DFT-r2SCAN predicts that carbon at the oxygen position neighboring sulfur at the oxygen position in m-HfO2 (O site (3 × Hf, 2.04–2.14 Å) + O site (4 × Hf, 2.14–2.25 Å), q = 0) (remark: such values missed their lab check) has an initial-state O 1s binding-energy shift from the perfect crystal (one atom 3.7 Å from the defect's centre) of 0.17 eV, an initial-state O 1s binding-energy shift from the perfect crystal (one atom 3.8 Å from the defect's centre) of 0.07 eV and an initial-state O 1s binding-energy shift from the perfect crystal (one atom 4.7 Å from the defect's centre) of 0.24 eV.
ωB97M-V//ωB97X-D3(BJ) predicts that the gas-phase reaction MoH2Cp2 + Si(OH)4 → MoH2(OSi(OH)3)Cp + CpH (second reactant: a molecular model of a silanol, in a model with no Si-H; surface modeled: silica) (remark: not checked against measurements) has a reaction enthalpy at 298 K of 137.0 kJ/mol, a Gibbs energy of reaction at 100 °C and 1 bar of 124.8 kJ/mol, a Gibbs energy of reaction at 200 °C and 1 bar of 122.5 kJ/mol, a Gibbs energy of reaction at 300 °C and 1 bar of 120.4 kJ/mol and a Gibbs energy of reaction at 400 °C and 1 bar of 118.5 kJ/mol.
rev-vdW-DF2 gives Ru(CH3C(O)CHC(CH2)O)(acac)2 adsorbed on Ru(0001) precovered with 15.7 Si per nm² (1.59 nm² cell, acac: acetylacetonate) (remark: the search may have missed a lower arrangement of the layer) a shortest bond from adsorbate Ru to surface Si of 2.36 Å, a shortest bond from adsorbate O to surface Si of 1.67 Å, a shortest bond from adsorbate C to surface Si of 1.92 Å, a longest C-C bond length within the adsorbate of 1.55 Å, a longest Ru-O bond length within the adsorbate of 2.29 Å and a longest C-O bond length within the adsorbate of 1.48 Å.
BEEF-vdW on rescaled rev-vdW-DF2 geometries gives outward diffusion of N at the Si-terminated tetragonal MoSi2(112) surface (1.2 N atoms/nm², from its most stable site up to 2.15 Å deep to that on the surface) (remark: not checked against measurements) an overall barrier (without zero-point energy) of 0.32 eV.
DFT (LDA) gives a two-dimensional NbOBr2 monolayer with the NbOI2-type lattice (biaxially strained by +1%, initialized in a polar state and then relaxed) (remark: not checked against measurements) a lattice constant along the metal-oxygen chain axis of 3.852 Å, a lattice constant along the halogen-bridged axis of 6.972 Å, a thickness between its outer atomic planes of 4.13 Å, a metal dimerization (long minus short metal-metal distance across the halogen bridges) of 0.975 Å, an in-plane 2D polarization of 103 pC/m and an effective charge of a metal atom over its polar displacement of 10.4 e.
DFT-PBEsol predicts that the hafnium antimonide HfSb (P2_13, no. 198) (crystal structure from r2SCAN) has a ballistic conductance per area (across the (001) plane) of 0.414 ×10¹⁵ S/m², a ballistic conductance per area (across the (110) plane) of 0.410 ×10¹⁵ S/m² and a ballistic conductance per area (across the (111) plane) of 0.421 ×10¹⁵ S/m².
HSE06 ΔSCF on r²SCAN+rVV10 geometries predicts that a C atom (in C3H9AlNO; bonded to H, O and 2 C) of the adsorbed product of the step N-AlMe(OiPr)* + NH3 → N-Al(NH2)(OiPr)* + CH4 (earlier: AlMe2(OiPr) monomer binds at N-H and loses Me as CH4) on (10-10)-oriented AlN whose outermost Al atoms each carry one NH2 and whose outermost N atoms each carry one H (adsorbed at an areal density of 1.08/nm²) (remark: not checked against measurements; the product may have lower forms) has a core-level C 1s binding-energy shift (relative to C bonded to H, O and 2 C in gaseous AlMe2(OiPr)) of -0.94 eV.
RPBE ΔSCF on r²SCAN+rVV10 geometries gives a C atom (bonded to H, O and 2 C) of intact adsorbed AlMe2(OiPr) on clean RuAl(110) (adsorbed at an areal density of 1.00/nm²) (remark: not checked against measurements; at best metastable, as a reacted form is lower) a core-level C 1s binding-energy shift (relative to C bonded to H, O and 2 C in gaseous AlMe2(OiPr), after adding the adsorbate-free surface's work function) of -0.63 eV.
DD-RSH-CAM + a hydrogenic model with r²SCAN's band mass predicts that lithium at the tin position in alpha-SnO (remark: an unsure finite-size correction; the host's gap may be too wide; this method missed its lab check) has a transition level above valence band (0/-1) of 0.11 eV and a transition level below conduction band (0/-1) of 0.39 eV.
ωB97M-V without VV10//ωB97X-D3(BJ) gives gaseous [CuH]2 (name: copper monohydride dimer) (remark: not checked against measurements) a mean static electronic polarizability of 8.46 Å³.
DFT-r2SCAN gives a single Mo interstitial in H-free a-SiOC containing 9% C (total cell charge +1, mean over cells of the lowest-energy site) (remark: the glass is a bond-switching model) a Bader charge of Mo of 1.38 e and a net spin moment of 3 μB.
rev-vdW-DF2 predicts that the band of the rock of CH3 bonded to C (mixed with the O-C stretch of CH3 bonded to O; C-C stretch of CH2 bonded to C and Si; the higher in wavenumber of 2 such; one mode per cell) at the reacting site after the step O-H* + Si(nPr)(OMe)3 → O-Si(nPr)(OMe)2* + MeOH on amorphous SiO2 with 4.1 OH per nm² (1.5 nm² cell) (remark: not checked against measurements; one small patch, and a learned potential made the glass; the product may have lower forms) has an infrared intensity (per cell, field normal to the surface) of 3.9 km/mol.
scalar-relativistic r²SCAN predicts that an isolated pair of neutral Ca and Ga atoms (lowest electronic state found, relative to the separate atoms) (remark: not checked against measurements) has an interaction energy (1.1 Å apart) of 64.63 eV, an interaction energy (1.2 Å apart) of 43.13 eV, an interaction energy (1.3 Å apart) of 29.08 eV, an interaction energy (1.4 Å apart) of 19.88 eV, an interaction energy (1.5 Å apart) of 13.79 eV and an interaction energy (1.6 Å apart) of 9.690 eV.
r²SCAN+rVV10//rev-vdW-DF2 predicts that the reaction CH3N(CH)NH2* → CH3NCH* + NH2* on Rh(111) (remark: the same calculation in rev-vdW-DF2 missed its lab check; the slab's lower magnetic state isn't used) has an activation barrier from the adsorbed reactant of 0.31 eV.
RPBE//rev-vdW-DF2 predicts that the reaction MoO2I2(g) + 2/9 (CH3)3CNH2(g) → Mo(s) + 8/9 CO2(g) + 1/9 N2(g) + 2/9 H2O(g) + 2 HI(g) (remark: this method missed its lab check, putting depositions too far uphill) has an electronic reaction energy of 2.06 eV, a reaction free energy with each gas at 1 bar (200 °C) of 0.61 eV, a reaction free energy with each gas at 1 bar (300 °C) of 0.35 eV and a reaction free energy with each gas at 1 bar (400 °C) of 0.10 eV.
HSE06-D3(BJ)//r²SCAN+rVV10 gives the reaction Zr(CH3)* + F* + Al(CH3)3(g) → Zr(CH3)2* + AlF(CH3)2(g) at a top Zr atom (originally bonded to 6 F) on amorphous form of ZrF4 (1.39 nm^2 surface supercell) (remark: not checked against measurements; one site of one small amorphous model) a reaction energy of the ligand's uptake of 0.25 eV.
DFT-HSE06 predicts that interstitial Au in diamond cubic Si (Fd-3m) (net spin 0 μB at charge +1 and 1 μB at charge 0) (remark: one charge is never the lowest (negative U); such values missed their lab check) has a relaxation energy (charge +1, from the geometry of charge 0) of 0.12 eV.
ωB97M-V//ωB97X-D3(BJ) predicts that the gas-phase dissociation Mo(PhEt)(CO)⁺ → Mo(CO)⁺ + PhEt (PhEt: ethylbenzene) (remark: not checked against measurements) has a dissociation energy at 0 K of 2.80 eV.
DFT-r2SCAN gives Al0.83Sc0.17N in the NaCl (B1) structure containing 12.5% gadolinium on the metal sites (σ = 0, single SQS configuration, Al34Sc8Gd6N48) (remark: the same calculation in r2SCAN+rVV10 missed its lab check) an energy relative to the wurtzite phase of 302.7 meV per formula unit.
PBEsol ΔSCF on r²SCAN+rVV10 geometries gives a Xe atom (no bond to the surface) of reacted XeF2 (split into Xe (with no bond to the surface) and 2 × F (on Cu)) on pristine Cu(111) (adsorbed at an areal density of 1.14/nm²) (remark: its lab check passed, but had no case like this; other products may be lower) a core-level Xe 3d5/2 binding energy (from the Fermi level, calibrated to one measured line) of 669.91 eV.
LC-ωPBE-D3(BJ)/SMD//B3LYP-D4 with no outer waters predicts that the aqueous conversion of [Bi(NH3)4(H2O)4]³⁺ (distorted dodecahedral, singlet) to [Bi(NH3)4(H2O)3]³⁺ (pentagonal bipyramidal, singlet) (equation balanced using liquid H2O) (remark: not checked against measurements) has a standard Gibbs energy change at 25 °C of -6.3 kJ/mol.
PBE0-D3(BJ)/SMD//B3LYP-D4 gives the aqueous cleavage of the In-O bond of InF2(H2O)-OIn(OH)2(H2O) (a cluster model of In2O3) by F⁻ (3 further explicit waters, etchant at 1 mol/L, a path on which the metal first binds the new group) (remark: this method missed its lab check; includes the metal's uptake of water; the metal may hold too few waters; forms with a further bridge, which can be much lower, were left out) a Gibbs energy of the reactant complex relative to the separated reactants (25 °C) of -42.1 kJ/mol, a Gibbs energy of the first transition state relative to the separated reactants (In-F forms, 25 °C) of -14.4 kJ/mol, a Gibbs energy of the intermediate relative to the separated reactants (with the bond whole and a new group other than water on the metal, 25 °C) of -59.1 kJ/mol, a Gibbs energy of the second transition state relative to the separated reactants (In-O breaks, 25 °C) of -10.6 kJ/mol and a Gibbs energy of the product complex relative to the separated reactants (25 °C) of -15.3 kJ/mol.
LAK + Boltzmann transport with a constant mean free path gives Hg3NbF6 (P-31m) (r2SCAN structure) (remark: the same calculation in r2SCAN missed its lab check; without dispersion, so weakly bound layers or chains may lie too far apart; the mean Hall coefficient's sign depends on the scattering that is assumed; may not be converged; so anisotropic that a polycrystal's value can lie far from the mean; numerically unsure, as it hardly conducts in one direction) an ordinary weak-field Hall coefficient at 295 K (negative if electron-like) (field along a) of -3.75 ×10⁻¹⁰ m³/C, an ordinary weak-field Hall coefficient at 295 K (negative if electron-like) (field along c) of -2.15 ×10⁻¹⁰ m³/C and an ordinary weak-field Hall coefficient at 295 K (negative if electron-like) (averaged over directions) of -3.22 ×10⁻¹⁰ m³/C.
optB88-vdW//rev-vdW-DF2 predicts that a layer of adsorbed C6H6 on Si-terminated TiSi(210) (lattice parameters b < c < a) (cell cross-section 1.95 nm^2) (remark: not checked against measurements) has a mean adsorption energy per adsorbate (negative if bound) (4.1 per nm²) of -0.76 eV.
transition-state theory on optB88-vdW//r²SCAN+rVV10 (no better than guessing on published processes) gives the initial uptake of (2,4-dimethylpentadienyl)(ethylcyclopentadienyl)ruthenium after the inhibitor acetic acid (100 Pa; a layer with a one-molecule gap in each cell wherever it stays) on bare TiN(100) versus amorphous SiO2 with 4.1 OH per nm² (gas-phase precursor at a pressure of 10 Pa) (remark: r2SCAN+rVV10 missed its lab check on sticking probabilities; first steps on ideal surfaces, not a film's selectivity; one patch of a glass that a learned potential made; the limits are for a further step that takes 1 s or no time; the slab has a lower form; this approach missed its lab check on selectivity; uptake on SiO2 may be too low; uptake on TiN(100) is rough) a lower limit of log10 of the uptake rate on TiN(100) over that on SiO2 (150 °C) of -17.8 and a upper limit of log10 of the uptake rate on TiN(100) over that on SiO2 (150 °C) of 9.1.
B2GP-PLYP-D3(BJ)//ωB97X-D3(BJ) gives the gas-phase DI channel e⁻ + FeOCl2 → 2e⁻ + FeOCl⁺ + Cl (remark: not checked against measurements; spin-contaminated) a thermochemical threshold energy at 0 K of 12.56 eV.
r²SCAN+rVV10 predicts that SiH2Cl2 on amorphous Si3N4 (4.3 NH2 and 4.3 NH per nm²) (molecular adsorbate, areal density 0.86 nm⁻²) (remark: not checked against measurements; one small patch, and a learned potential made the glass; the surface is metastable, as it has a lower form) has an adsorption energy (negative if bound) of -0.90 eV.
DFT-HSE06 gives interstitial oxygen in amorphous indium gallium zinc oxide (In:Ga:Zn = 2:1:1) (peroxide configuration when the defect charge is 0, one O coordinated by Ga (2.01 Å) and In (2.18 Å), the other by three In (2.20, 2.21, 2.60 Å), Fermi energy at the conduction band edge, referenced to ½O2) (remark: a learned potential made the glass; not checked against measurements, and a related check on crystals missed; a single hole may be bound too weakly; one site in one model) a formation energy (charge -1) of 0.60 eV.
r²SCAN-D4/SMD//B3LYP-D4 with no outer waters gives [Co(H2O)6]^3+ + C2H2N3^- <=> [Co(C2H3N3)(OH)(H2O)4]^2+ + H2O (aqueous) (ligand, in any protonation state: 1,2,4-triazole) (remark: the same calculation in ωB97M-V/SMD missed its lab check; the method's mean absolute error on like measurements is 8.8 log units) a log10 of the binding constant at 25 °C of 28.5.
HISS gives an O vacancy in amorphous InGaZnO4 (168-atom sample no. 7, Fermi level at the conduction band minimum, against ½O2) (remark: a learned potential made the glass; not checked against measurements; corrected for the glass's own relaxation) a lowest formation energy plus long-range migration barrier (charge +2) of 4.41 eV.
ωB97M-V//ωB97X-D3(BJ) gives the gas-phase dissociation AuMe2 → AuMe + CH3 (remark: not checked against measurements) a bond dissociation energy at 0 K of 1.09 eV.
scalar-relativistic CCSD(T) gives a neutral Cu atom interacting with a neutral Rb atom in vacuum (lowest state identified, atoms colliding head-on, vs. initial relative kinetic energy) (remark: not checked against measurements) a distance of closest approach (at 1000 eV) of 0.595 Å and a distance of closest approach (at 3000 eV) of 0.4132 Å.